tetragonal K$_3$AlF$_6$ in I4/m | r²SCAN0 | average volume per atom 15.2 Å³/atom
tetragonal UPdSb$_2$ in P4/nmm | r2SCAN meta-GGA | average volume per atom 23.7 Å³/atom